| formula | symmetry | method | formation enthalpy [eV atom⁻¹] |
|---|---|---|---|
| cubic Ba2TiSnO6 | Fm-3m | DFT (LDA) | -3.07 |